Calculated properties

With r2SCAN+rVV10, we obtain for MgSe<sub>2</sub>(100) grown on Si(111) a shortest nearest-neighbour distance across the interface of 2.27 Å.